Relaxed structures from a DFT study of interstitial H in amorphous In-Al-Zn oxide (In:Al:Zn = 3:1:2)

They can include metastable forms and reference structures, such as a clean host or a free molecule. Learned potentials proposed many of the starting structures, and made any amorphous part.

A periodic cell (Al11HIn33O88Zn22, charge +1), relaxed in r2SCAN:
155
Lattice="12.5722 0 0 0 12.5722 0 0 0 12.5722" pbc="T T T"
In 7.905 8.589 0.064
In 10.379 0.63 0.159
In 6.212 3.966 0.268
O 5.859 6.092 0.287
In 4.907 10.792 0.285
O 8.413 12.338 0.54
O 4.767 0.283 0.747
O 8.365 4.073 0.703
Al 4.282 6.657 0.712
O 11.12 5.882 0.949
Zn 0.645 2.883 1.018
O 1.286 11.678 0.999
Zn 9.048 6.018 1.115
O 6.425 9.683 1.088
O 2.443 2.069 1.248
O 11.487 2.08 1.206
O 3.193 5.355 1.231
Zn 11.974 7.571 1.327
In 6.819 0.94 1.402
O 1.385 7.857 1.407
Zn 9.331 10.853 1.684
O 11.24 9.266 1.802
In 2.875 0.079 1.867
Zn 3.707 3.423 1.874
O 10.93 12.006 1.922
O 5.723 2.802 2.015
O 8.365 7.85 2.044
Zn 1.662 6.082 2.181
O 4.236 7.714 2.151
O 3.891 10.698 2.239
In 0.052 10.714 2.324
Zn 2.827 9.05 2.443
O 0.772 4.382 2.536
O 8.759 1.281 2.713
In 8.739 3.336 2.689
In 6.296 8.407 2.694
In 11.397 5.038 3.015
O 9.288 5.371 3.012
In 11.108 1.174 3.109
O 6.327 0.154 3.36
O 11.728 7.07 3.393
In 10.039 8.49 3.367
O 8.758 10.409 3.502
O 6.153 6.561 3.623
O 1.429 9.614 3.612
O 10.67 3.148 3.72
O 3.767 4.046 3.725
O 2.994 0.255 3.916
Zn 5.619 2.828 3.988
In 4.207 6.112 3.992
In 4.849 11.423 4.002
O 0.145 12.161 4.021
O 2.134 6.444 4.133
O 7.38 3.737 4.216
In 8.179 12.476 4.349
O 5.94 9.597 4.378
In 7.828 5.824 4.512
In 0.633 7.979 4.528
O 0.674 2.222 4.575
In 1.761 4.107 4.587
Al 1.455 0.625 4.713
O 10.326 0.127 4.92
O 8.957 7.578 4.948
O 11.275 9.635 4.861
Al 11.525 11.39 5.114
In 7.899 9.383 5.282
Zn 11.658 3.109 5.457
O 12.503 4.897 5.489
O 5.193 2.431 5.816
O 7.836 1.363 6.03
Zn 8.2 3.282 5.977
O 4.7 5.544 5.964
O 7.932 11.254 6.12
O 4.945 11.624 6.09
O 1.649 0.361 6.412
O 2.708 3.651 6.448
O 12.341 7.681 6.401
Al 4.465 3.874 6.546
O 7.847 5.162 6.55
Zn 9.768 1.073 6.556
O 10.162 2.981 6.62
O 6.962 8.014 6.684
Al 11.388 9.241 6.803
O 11.963 11.055 6.754
Al 12.15 5.965 6.853
Zn 5.624 9.913 6.86
Zn 3.164 11.8 6.896
In 5.923 0.822 7.027
O 4.182 8.606 7.117
Zn 2.307 1.953 7.211
O 9.648 9.124 7.206
In 5.362 6.914 7.324
In 8.81 7.11 7.284
O 10.504 5.86 7.48
O 2.168 10.376 7.727
O 3.94 0.61 8.025
O 5.359 3.978 8.086
Al 0.536 10.881 8.087
In 8.631 10.935 8.079
O 9.978 0.227 8.228
Zn 7.222 4.577 8.429
O 0.379 5.627 8.416
O 6.703 10.193 8.435
In 10.435 4.02 8.518
Al 3.199 9.173 8.451
O 12.25 9.349 8.453
O 6.996 0.472 8.808
O 12.007 2.722 8.988
O 8.541 3.261 9.039
O 2.377 2.467 9.105
O 8.005 6.333 9.101
Zn 8.63 1.322 9.157
O 4.971 6.609 9.35
O 2.32 7.886 9.319
O 0.589 12.138 9.28
In 0.119 7.535 9.45
In 11.487 0.773 9.631
Al 3.271 1.029 9.591
In 1.035 3.952 9.598
O 4.226 9.861 9.682
In 4.649 3.757 10.006
Al 5.944 9.97 9.969
O 9.267 10.874 10.003
O 2.89 5.007 10.135
Al 3.378 6.699 10.076
O 10.789 7.916 10.248
O 4.712 1.708 10.344
Zn 9.568 6.52 10.378
Zn 6.322 0.735 10.644
O 10.364 4.722 10.632
O 6.617 4.42 10.715
In 6.597 6.566 10.773
O 9.787 1.584 10.884
O 6.596 8.649 10.947
In 10.863 9.893 10.915
H 3.519 9.974 10.968
O 2.651 0.353 11.085
In 8.694 3.391 11.247
O 6.197 11.336 11.151
O 0.672 6.641 11.288
O 0.366 9.67 11.278
In 1.125 11.618 11.437
O 11.575 12.097 11.412
Zn 8.178 11.319 11.494
O 0.756 3.856 11.796
Zn 11.887 5.268 11.844
O 3.561 7.208 11.768
O 3.121 10.079 11.923
O 7.03 1.99 12.049
O 8.441 6.703 11.952
In 1.763 8.331 11.989
Zn 2.487 4.66 12.106
Zn 3.769 1.611 12.191
O 4.189 3.558 12.165
O 9.401 9.964 12.478

A periodic cell (Al11HIn33O88Zn22, charge +1), relaxed in HSE06:
155
Lattice="12.5722 0 0 0 12.5722 0 0 0 12.5722" pbc="T T T"
In 7.907 8.585 0.067
In 10.377 0.642 0.157
In 6.216 3.958 0.268
O 5.857 6.08 0.284
In 4.91 10.791 0.299
O 8.425 12.354 0.539
O 4.752 0.273 0.747
O 8.368 4.058 0.694
Al 4.279 6.64 0.707
O 11.126 5.897 0.942
Zn 0.641 2.881 1.014
O 1.292 11.664 1.004
Zn 9.049 6.014 1.1
O 6.394 9.631 1.063
O 2.442 2.057 1.248
O 11.483 2.067 1.209
O 3.185 5.346 1.217
Zn 11.978 7.588 1.345
In 6.814 0.938 1.403
O 1.386 7.847 1.386
Zn 9.339 10.864 1.685
O 11.237 9.276 1.833
In 2.872 0.068 1.867
Zn 3.708 3.428 1.858
O 10.936 12.013 1.917
O 5.731 2.801 2.018
O 8.357 7.847 2.043
Zn 1.68 6.08 2.186
O 4.228 7.683 2.155
O 3.891 10.694 2.247
In 0.05 10.722 2.331
Zn 2.824 9.044 2.438
O 0.764 4.389 2.542
O 8.757 1.285 2.734
In 8.743 3.332 2.676
In 6.28 8.373 2.668
In 11.392 5.04 2.979
O 9.288 5.36 2.998
In 11.072 1.166 3.104
O 6.358 0.085 3.326
O 11.711 7.062 3.397
In 10.033 8.499 3.381
O 8.761 10.396 3.499
O 1.406 9.586 3.598
O 10.678 3.153 3.694
O 3.765 4.068 3.716
O 6.146 6.567 3.662
O 2.986 0.238 3.905
Zn 5.61 2.897 3.99
In 4.203 6.118 4.013
In 4.858 11.412 3.997
O 0.138 12.148 4.026
O 2.139 6.447 4.133
O 7.4 3.743 4.202
O 5.926 9.581 4.328
In 8.179 12.448 4.358
In 7.84 5.82 4.492
In 0.627 7.956 4.516
O 0.688 2.221 4.573
In 1.76 4.099 4.584
Al 1.449 0.618 4.701
O 10.328 0.112 4.916
O 8.93 7.587 4.942
O 11.276 9.621 4.879
Al 11.525 11.376 5.124
In 7.836 9.363 5.239
Zn 11.649 3.118 5.436
O 12.524 4.879 5.511
O 5.213 2.485 5.826
O 7.818 1.335 6.011
Zn 8.215 3.265 5.954
O 4.68 5.585 5.994
O 7.99 11.193 6.123
O 4.966 11.651 6.084
O 1.65 0.359 6.393
O 2.719 3.658 6.431
O 12.359 7.654 6.384
O 7.862 5.167 6.524
Zn 9.75 1.05 6.552
O 10.159 2.956 6.612
Al 4.463 3.909 6.566
O 6.973 8.05 6.724
Al 11.419 9.21 6.799
O 11.962 11.036 6.764
Al 12.159 5.949 6.86
Zn 5.645 9.986 6.944
Zn 3.167 11.816 6.889
In 5.899 0.873 7.033
O 4.204 8.665 7.135
Zn 2.304 1.96 7.189
In 5.355 6.968 7.326
In 8.815 7.093 7.264
O 9.704 9.062 7.254
O 10.511 5.84 7.477
O 2.188 10.405 7.764
O 3.917 0.643 8.016
O 5.355 3.997 8.102
In 8.715 10.842 8.067
Al 0.54 10.868 8.093
O 9.946 0.212 8.231
Zn 7.228 4.587 8.414
O 0.382 5.623 8.427
O 12.302 9.311 8.43
In 10.424 4.01 8.511
Al 3.217 9.197 8.477
O 6.753 10.259 8.48
O 6.911 0.599 8.824
O 11.97 2.72 9.018
O 8.542 3.269 9.036
Zn 8.602 1.315 9.145
O 2.299 2.444 9.086
O 8.009 6.341 9.088
O 4.981 6.623 9.345
O 2.344 7.894 9.323
O 0.536 12.119 9.284
In 0.136 7.525 9.446
In 11.453 0.763 9.626
Al 3.228 1.045 9.58
In 1.016 3.942 9.602
O 4.261 9.874 9.692
In 4.673 3.768 10.023
Al 5.973 9.987 9.994
O 9.307 10.857 10.004
O 2.907 4.996 10.114
Al 3.387 6.692 10.07
O 10.825 7.912 10.275
O 4.649 1.732 10.35
Zn 9.569 6.534 10.364
O 10.352 4.728 10.626
Zn 6.263 0.751 10.659
O 6.624 4.429 10.724
In 6.607 6.571 10.766
O 9.759 1.58 10.887
O 6.629 8.648 10.934
In 10.869 9.876 10.948
H 3.544 9.969 10.989
O 2.62 0.344 11.067
In 8.694 3.394 11.235
O 6.215 11.346 11.178
O 0.696 6.647 11.271
O 0.367 9.686 11.311
In 1.093 11.635 11.444
O 11.567 12.121 11.421
Zn 8.2 11.323 11.489
O 0.756 3.868 11.79
Zn 11.887 5.285 11.831
O 3.558 7.19 11.765
O 8.438 6.713 11.943
O 3.151 10.055 11.935
In 1.772 8.332 11.979
O 7.006 1.994 12.063
Zn 2.493 4.674 12.08
Zn 3.736 1.61 12.19
O 4.199 3.563 12.174
O 9.396 9.957 12.484

A periodic cell (Al11In33O88Zn22), relaxed in r2SCAN:
154
Lattice="12.5722 0 0 0 12.5722 0 0 0 12.5722" pbc="T T T"
In 7.862 8.588 0.074
O 2.929 9.87 0.076
In 10.386 0.635 0.17
In 6.214 3.96 0.244
In 4.802 10.745 0.179
O 5.89 6.088 0.279
O 8.417 12.336 0.525
O 4.806 0.263 0.707
O 8.369 4.074 0.684
Al 4.3 6.629 0.706
O 11.097 5.869 0.93
Zn 0.685 2.866 1.013
O 6.37 9.7 1.048
O 1.177 11.918 1.048
Zn 9.036 6.025 1.102
O 2.507 2.08 1.229
O 11.507 2.088 1.201
O 3.259 5.294 1.258
Zn 11.943 7.574 1.309
O 1.311 7.697 1.328
In 6.816 0.923 1.364
Zn 9.332 10.847 1.67
O 11.216 9.283 1.783
In 2.914 0.076 1.884
O 10.905 12.022 1.945
O 5.736 2.794 1.996
Zn 3.748 3.393 1.965
O 4.211 7.714 2.116
O 8.33 7.875 2.054
Zn 2.813 9.194 2.067
Zn 1.68 6.016 2.151
In 0.039 10.744 2.295
O 3.985 10.81 2.334
O 0.758 4.343 2.528
O 8.756 1.278 2.689
In 8.748 3.334 2.665
In 6.217 8.462 2.683
In 11.397 5.047 2.994
O 9.273 5.378 2.994
In 11.165 1.194 3.111
O 11.691 7.081 3.384
In 10.025 8.499 3.356
O 1.45 9.598 3.423
O 6.295 0.372 3.471
O 8.738 10.462 3.492
O 10.661 3.16 3.704
O 6.125 6.624 3.653
O 3.722 4.041 3.782
O 3.006 0.348 3.934
Zn 5.798 2.497 3.979
In 4.186 6.099 3.955
O 0.163 12.164 4.026
O 2.113 6.414 4.123
In 4.872 11.498 4.06
O 7.392 3.711 4.204
In 0.676 7.995 4.417
O 5.968 9.661 4.375
In 8.212 12.503 4.35
In 7.802 5.826 4.474
O 0.639 2.216 4.578
In 1.75 4.1 4.601
Al 1.46 0.64 4.726
O 11.272 9.664 4.83
O 10.352 0.166 4.925
O 8.935 7.589 4.937
Al 11.533 11.411 5.111
In 7.893 9.404 5.267
Zn 11.641 3.116 5.447
O 12.488 4.895 5.455
O 5.19 2.379 5.792
O 4.687 5.54 5.947
O 7.849 1.384 6.037
Zn 8.222 3.306 5.968
O 7.987 11.27 6.119
O 4.972 11.633 6.139
O 12.372 7.691 6.314
O 1.653 0.353 6.421
O 2.711 3.623 6.472
Al 4.474 3.849 6.48
O 7.836 5.187 6.522
Zn 9.773 1.091 6.571
O 10.161 3.003 6.62
O 6.955 8.057 6.702
O 11.981 11.053 6.745
Al 12.157 5.987 6.8
Al 11.417 9.233 6.755
Zn 5.638 9.918 6.914
Zn 3.171 11.793 6.914
In 5.929 0.842 7.066
O 4.184 8.629 7.161
O 9.677 9.12 7.186
Zn 2.325 1.932 7.253
In 5.348 6.925 7.285
In 8.806 7.12 7.259
O 10.513 5.888 7.441
O 2.182 10.38 7.755
O 3.934 0.611 8.039
O 5.384 3.911 8.035
Al 0.544 10.872 8.093
In 8.677 10.919 8.074
O 10.003 0.233 8.231
Zn 7.227 4.575 8.412
O 0.376 5.615 8.363
O 12.274 9.32 8.405
In 10.454 4.056 8.507
Al 3.223 9.204 8.526
O 6.739 10.229 8.46
O 7.006 0.511 8.826
O 11.998 2.73 8.993
O 8.566 3.27 9.02
O 8.027 6.329 9.083
Zn 8.657 1.326 9.166
O 2.307 2.368 9.167
O 4.987 6.563 9.311
O 2.334 7.872 9.325
O 0.589 12.116 9.303
In 0.118 7.521 9.406
In 11.509 0.769 9.648
Al 3.26 0.958 9.623
In 1.04 3.947 9.59
O 4.234 9.89 9.737
In 4.671 3.721 9.959
Al 3.388 6.65 10.03
Al 5.934 9.974 9.974
O 9.301 10.891 10.002
O 2.898 4.958 10.056
O 10.795 7.93 10.225
O 4.698 1.677 10.344
Zn 9.577 6.536 10.377
O 10.375 4.735 10.621
Zn 6.318 0.721 10.655
O 6.638 4.416 10.68
In 6.604 6.559 10.751
O 9.808 1.591 10.89
O 6.61 8.637 10.919
In 10.87 9.89 10.935
O 2.734 0.208 11.122
In 8.705 3.402 11.227
O 0.671 6.593 11.202
O 6.211 11.334 11.155
O 0.371 9.65 11.269
O 11.581 12.086 11.435
Zn 8.176 11.301 11.483
In 1.136 11.574 11.512
O 3.561 7.075 11.737
O 0.794 3.858 11.804
Zn 11.91 5.262 11.842
O 8.445 6.715 11.944
In 1.786 8.268 11.932
O 7.045 1.997 12.026
O 4.225 3.566 12.092
Zn 2.544 4.645 12.09
Zn 3.792 1.613 12.198
O 9.378 9.949 12.469

A periodic cell (Al11In33O88Zn22), relaxed in HSE06:
154
Lattice="12.5722 0 0 0 12.5722 0 0 0 12.5722" pbc="T T T"
In 7.871 8.586 0.079
O 2.996 9.801 0.099
In 10.377 0.655 0.17
In 6.212 3.955 0.244
In 4.819 10.736 0.203
O 5.887 6.079 0.275
O 8.421 12.354 0.527
O 4.794 0.252 0.699
O 8.367 4.058 0.675
Al 4.298 6.614 0.704
O 11.095 5.88 0.924
Zn 0.681 2.877 1.011
O 6.366 9.663 1.045
O 1.209 11.863 1.042
Zn 9.034 6.019 1.088
O 2.504 2.068 1.229
O 11.507 2.076 1.205
O 3.257 5.284 1.252
Zn 11.944 7.585 1.326
O 1.303 7.682 1.315
In 6.803 0.924 1.354
Zn 9.343 10.86 1.673
O 11.211 9.289 1.813
In 2.914 0.067 1.883
O 10.919 12.029 1.93
O 5.74 2.789 1.997
Zn 3.747 3.393 1.962
O 4.217 7.681 2.127
O 8.33 7.872 2.054
Zn 2.828 9.187 2.075
Zn 1.7 6.015 2.161
In 0.04 10.745 2.301
O 3.992 10.817 2.347
O 0.746 4.354 2.531
O 8.767 1.279 2.708
In 8.755 3.328 2.651
In 6.215 8.429 2.669
In 11.389 5.05 2.959
O 9.269 5.367 2.982
In 11.129 1.187 3.105
O 11.676 7.071 3.391
In 10.021 8.504 3.371
O 1.431 9.571 3.411
O 6.311 0.352 3.46
O 8.74 10.46 3.492
O 10.669 3.166 3.681
O 6.125 6.622 3.682
O 3.705 4.061 3.776
O 2.997 0.339 3.921
Zn 5.829 2.489 3.983
In 4.187 6.095 3.972
O 0.157 12.152 4.026
O 2.122 6.423 4.126
In 4.886 11.494 4.059
O 7.418 3.705 4.192
O 5.967 9.656 4.33
In 0.674 7.973 4.407
In 8.215 12.481 4.358
In 7.81 5.816 4.459
O 0.649 2.216 4.574
In 1.749 4.094 4.602
Al 1.453 0.637 4.71
O 11.272 9.653 4.843
O 10.357 0.153 4.921
O 8.908 7.597 4.929
Al 11.535 11.398 5.116
In 7.846 9.389 5.241
Zn 11.637 3.128 5.427
O 12.514 4.881 5.482
O 5.209 2.415 5.798
Zn 8.247 3.289 5.949
O 7.836 1.357 6.022
O 4.681 5.57 5.97
O 8.039 11.22 6.124
O 4.986 11.652 6.136
O 12.386 7.671 6.298
O 1.653 0.352 6.399
O 2.725 3.628 6.457
Al 4.478 3.874 6.491
O 7.859 5.186 6.498
Zn 9.762 1.067 6.566
O 10.167 2.978 6.616
O 6.96 8.077 6.728
Al 11.439 9.208 6.749
Al 12.167 5.977 6.81
O 11.977 11.035 6.75
Zn 3.168 11.806 6.908
Zn 5.651 9.972 6.99
In 5.907 0.878 7.071
Zn 2.322 1.938 7.228
In 8.808 7.104 7.239
O 4.195 8.674 7.169
O 9.72 9.066 7.222
In 5.335 6.969 7.287
O 10.52 5.871 7.442
O 2.194 10.405 7.789
O 3.914 0.635 8.032
O 5.382 3.931 8.045
In 8.745 10.842 8.067
Al 0.541 10.86 8.096
O 9.968 0.226 8.237
Zn 7.232 4.587 8.397
O 0.379 5.618 8.377
O 12.313 9.288 8.386
In 10.443 4.048 8.502
Al 3.235 9.221 8.543
O 6.787 10.272 8.498
O 6.93 0.611 8.841
O 11.965 2.737 9.027
O 8.565 3.28 9.014
O 2.234 2.348 9.14
O 8.025 6.341 9.07
Zn 8.622 1.325 9.155
O 4.99 6.581 9.308
O 2.353 7.883 9.331
O 0.527 12.102 9.299
In 0.133 7.516 9.407
In 11.471 0.772 9.64
Al 3.219 0.978 9.608
In 1.028 3.94 9.594
O 4.271 9.903 9.728
In 4.694 3.734 9.97
O 2.909 4.946 10.028
Al 3.389 6.643 10.025
Al 5.962 9.986 9.995
O 9.335 10.875 10.003
O 4.64 1.7 10.345
O 10.826 7.929 10.252
Zn 9.573 6.552 10.363
O 10.36 4.745 10.615
Zn 6.257 0.73 10.667
O 6.644 4.428 10.687
In 6.607 6.567 10.745
O 9.774 1.595 10.895
O 6.632 8.638 10.921
In 10.876 9.877 10.962
O 2.689 0.219 11.1
In 8.698 3.41 11.214
O 0.688 6.611 11.195
O 6.224 11.338 11.179
O 0.375 9.678 11.303
O 11.566 12.125 11.439
Zn 8.196 11.307 11.479
In 1.089 11.616 11.501
O 3.547 7.04 11.737
O 0.797 3.878 11.796
Zn 11.908 5.281 11.83
O 8.439 6.726 11.936
In 1.793 8.275 11.938
O 7.018 2.002 12.033
O 4.232 3.576 12.093
Zn 2.553 4.67 12.067
Zn 3.76 1.617 12.195
O 9.377 9.947 12.474

A periodic cell (Al11HIn33O88Zn22, charge +1), relaxed in r2SCAN:
155
Lattice="12.5722 0 0 0 12.5722 0 0 0 12.5722" pbc="T T T"
In 7.881 8.591 0.07
In 10.405 0.61 0.152
In 6.216 3.953 0.257
O 5.873 6.081 0.288
In 4.835 10.758 0.254
O 8.42 12.342 0.543
O 4.761 0.262 0.735
O 8.368 4.067 0.695
Al 4.301 6.658 0.717
O 11.116 5.887 0.931
Zn 0.652 2.875 1.01
O 1.266 11.697 0.999
Zn 9.04 6.019 1.105
O 6.381 9.675 1.076
O 2.45 2.072 1.247
O 11.493 2.074 1.201
O 3.209 5.354 1.231
Zn 11.995 7.571 1.296
In 6.809 0.925 1.392
O 1.401 7.858 1.408
Zn 9.33 10.854 1.687
O 11.252 9.261 1.783
In 2.869 0.077 1.86
Zn 3.715 3.421 1.873
O 10.928 12.002 1.927
O 5.732 2.794 2.008
O 8.355 7.862 2.046
Zn 1.67 6.08 2.172
O 4.245 7.71 2.162
In 0.054 10.711 2.327
O 3.881 10.695 2.252
Zn 2.823 9.046 2.445
O 0.775 4.383 2.525
O 8.765 1.28 2.719
In 8.732 3.333 2.686
In 6.297 8.44 2.722
In 11.393 5.035 2.98
O 9.282 5.371 2.995
In 11.102 1.177 3.106
In 10.05 8.479 3.342
O 6.328 0.17 3.36
O 11.736 7.062 3.37
O 8.754 10.41 3.5
O 6.163 6.586 3.64
O 1.425 9.609 3.621
O 10.671 3.157 3.712
O 3.779 4.042 3.723
O 2.994 0.268 3.909
Zn 5.622 2.819 3.984
In 4.219 6.11 3.983
In 4.848 11.44 3.992
O 0.146 12.168 4.017
O 2.142 6.432 4.13
O 7.379 3.74 4.216
In 8.18 12.481 4.347
O 5.963 9.621 4.427
In 7.836 5.827 4.511
In 0.636 7.96 4.517
O 0.677 2.232 4.572
In 1.765 4.115 4.583
Al 1.454 0.635 4.706
O 11.26 9.641 4.849
O 10.326 0.129 4.92
O 8.993 7.563 4.94
Al 11.526 11.393 5.106
In 7.973 9.382 5.3
Zn 11.658 3.125 5.45
O 12.52 4.899 5.511
O 5.201 2.426 5.817
O 7.842 1.363 6.034
Zn 8.203 3.28 5.976
O 4.707 5.543 5.957
O 7.929 11.262 6.119
O 4.938 11.638 6.077
O 1.651 0.37 6.406
O 2.717 3.656 6.44
O 12.334 7.68 6.385
Al 4.473 3.874 6.539
Zn 9.776 1.068 6.564
O 10.166 2.977 6.62
O 7.854 5.157 6.551
O 6.986 7.995 6.664
Zn 5.641 9.891 6.749
O 11.973 11.052 6.741
Al 11.385 9.241 6.787
Al 12.162 5.972 6.869
Zn 3.164 11.812 6.883
In 5.93 0.814 7.025
O 4.212 8.591 7.117
Zn 2.307 1.963 7.202
O 9.636 9.134 7.184
In 5.397 6.893 7.323
In 8.826 7.098 7.286
O 10.514 5.853 7.487
O 2.179 10.372 7.714
O 3.948 0.599 8.03
O 5.365 3.989 8.082
Al 0.54 10.871 8.077
In 8.594 10.959 8.085
O 9.997 0.217 8.236
Zn 7.233 4.566 8.436
O 0.387 5.649 8.438
Al 3.185 9.141 8.402
O 12.255 9.339 8.431
O 6.654 10.181 8.391
In 10.445 4.01 8.519
O 7.025 0.437 8.8
O 12.025 2.717 8.986
O 8.551 3.249 9.046
O 2.402 2.49 9.09
O 8.008 6.328 9.101
Zn 8.651 1.31 9.171
O 4.979 6.623 9.347
O 2.336 7.884 9.312
O 0.615 12.123 9.272
In 0.122 7.562 9.49
In 11.519 0.762 9.633
Al 3.272 1.041 9.586
In 1.045 3.961 9.595
O 4.212 9.852 9.689
In 4.647 3.75 9.998
Al 5.981 9.966 9.956
O 9.222 10.847 10.006
O 2.899 5.012 10.139
Al 3.389 6.699 10.082
O 10.773 7.928 10.239
O 4.725 1.702 10.334
Zn 9.572 6.516 10.38
Zn 6.329 0.726 10.632
O 10.372 4.72 10.629
H 3.67 9.963 10.617
O 6.618 4.412 10.705
In 6.601 6.553 10.774
O 9.812 1.575 10.885
O 6.592 8.641 10.931
In 10.847 9.902 10.925
O 2.63 0.388 11.077
O 6.18 11.326 11.134
O 0.351 9.633 11.241
In 8.711 3.378 11.251
O 0.694 6.663 11.317
In 1.18 11.559 11.431
O 11.591 12.066 11.401
Zn 8.162 11.321 11.51
O 0.765 3.86 11.792
Zn 11.904 5.274 11.835
O 3.593 7.212 11.768
O 3.076 10.11 11.867
O 7.037 1.979 12.038
O 8.439 6.712 11.95
In 1.812 8.371 11.998
Zn 2.496 4.663 12.109
Zn 3.771 1.605 12.189
O 4.194 3.551 12.158
O 9.384 9.961 12.485

A periodic cell (Al11HIn33O88Zn22, charge +1), relaxed in HSE06:
155
Lattice="12.5722 0 0 0 12.5722 0 0 0 12.5722" pbc="T T T"
In 10.405 0.623 0.149
In 7.884 8.589 0.072
In 6.22 3.945 0.258
O 5.87 6.068 0.287
In 4.832 10.757 0.267
O 8.431 12.363 0.542
O 4.744 0.253 0.735
O 8.371 4.05 0.684
Al 4.296 6.637 0.71
O 11.123 5.903 0.924
Zn 0.648 2.874 1.007
O 6.35 9.627 1.05
O 1.276 11.68 1.007
Zn 9.044 6.014 1.088
O 2.448 2.061 1.248
O 11.49 2.063 1.206
O 3.197 5.344 1.215
Zn 12.001 7.59 1.311
In 6.801 0.922 1.39
O 1.403 7.849 1.384
Zn 9.335 10.87 1.688
O 11.248 9.271 1.812
In 2.867 0.068 1.863
Zn 3.715 3.426 1.857
O 10.935 12.009 1.92
O 5.738 2.791 2.011
O 8.346 7.862 2.046
Zn 1.689 6.08 2.178
O 4.234 7.679 2.163
In 0.051 10.72 2.332
O 3.882 10.69 2.26
Zn 2.818 9.041 2.436
O 0.768 4.391 2.533
O 8.768 1.283 2.743
In 8.738 3.328 2.67
In 6.276 8.401 2.687
In 11.389 5.038 2.946
O 9.282 5.361 2.978
In 11.066 1.169 3.102
O 6.361 0.096 3.324
O 11.719 7.054 3.375
In 10.046 8.488 3.356
O 8.764 10.4 3.499
O 1.401 9.581 3.604
O 10.679 3.162 3.688
O 3.777 4.066 3.713
O 6.154 6.59 3.675
O 2.987 0.25 3.9
Zn 5.614 2.889 3.986
In 4.214 6.116 4.007
In 4.859 11.425 3.986
O 0.14 12.154 4.022
O 2.146 6.439 4.131
O 7.401 3.746 4.2
O 5.948 9.602 4.365
In 8.18 12.455 4.36
In 7.847 5.822 4.488
In 0.627 7.941 4.506
O 0.69 2.229 4.569
In 1.764 4.107 4.581
Al 1.448 0.627 4.694
O 10.329 0.112 4.919
O 8.963 7.574 4.932
O 11.266 9.624 4.866
Al 11.527 11.376 5.116
In 7.897 9.359 5.242
Zn 11.651 3.133 5.431
O 12.543 4.88 5.534
O 5.223 2.481 5.827
O 7.827 1.334 6.016
Zn 8.22 3.264 5.951
O 4.69 5.584 5.99
O 7.978 11.196 6.125
O 4.961 11.664 6.069
O 1.652 0.366 6.387
O 2.73 3.661 6.422
O 12.354 7.653 6.371
O 7.868 5.164 6.523
Zn 9.761 1.046 6.561
O 10.164 2.954 6.611
Al 4.473 3.908 6.56
O 6.995 8.037 6.704
Al 11.419 9.21 6.787
Zn 5.67 9.972 6.844
O 11.974 11.031 6.752
Al 12.171 5.955 6.876
Zn 3.168 11.826 6.874
In 5.907 0.867 7.034
O 4.24 8.655 7.145
Zn 2.305 1.968 7.177
O 9.696 9.072 7.236
In 5.391 6.949 7.325
In 8.83 7.084 7.264
O 10.52 5.833 7.483
O 2.201 10.399 7.749
O 3.924 0.631 8.02
O 5.364 4.002 8.098
Al 0.546 10.86 8.082
In 8.691 10.851 8.069
O 9.967 0.2 8.237
Zn 7.24 4.575 8.42
O 0.387 5.642 8.449
Al 3.201 9.166 8.433
O 12.311 9.302 8.412
O 6.711 10.243 8.445
In 10.433 4 8.512
O 6.936 0.568 8.818
O 11.984 2.714 9.018
O 8.552 3.255 9.042
O 2.319 2.465 9.068
O 8.01 6.337 9.085
Zn 8.623 1.3 9.157
O 4.988 6.633 9.342
O 2.359 7.891 9.315
O 0.565 12.105 9.277
In 0.136 7.548 9.485
In 11.486 0.75 9.628
Al 3.227 1.056 9.574
In 1.023 3.948 9.599
O 4.241 9.868 9.711
In 4.674 3.763 10.016
Al 6.008 9.985 9.986
O 9.263 10.838 10.009
O 2.915 4.996 10.114
Al 3.395 6.688 10.073
O 4.659 1.728 10.339
O 10.808 7.925 10.271
Zn 9.57 6.532 10.366
Zn 6.266 0.745 10.646
O 10.359 4.728 10.624
H 3.699 9.968 10.636
O 6.626 4.421 10.716
In 6.609 6.558 10.767
O 9.783 1.57 10.888
O 6.621 8.64 10.922
In 10.854 9.889 10.96
O 2.601 0.379 11.06
In 8.71 3.38 11.237
O 6.197 11.337 11.163
O 0.72 6.668 11.296
O 0.35 9.651 11.283
In 1.154 11.574 11.441
O 11.585 12.089 11.41
Zn 8.183 11.33 11.504
O 0.764 3.872 11.784
Zn 11.903 5.292 11.823
O 3.59 7.189 11.762
O 8.435 6.723 11.942
O 3.1 10.091 11.873
In 1.825 8.373 11.984
O 7.01 1.982 12.052
Zn 2.5 4.677 12.081
Zn 3.737 1.605 12.186
O 4.202 3.557 12.168
O 9.377 9.959 12.492
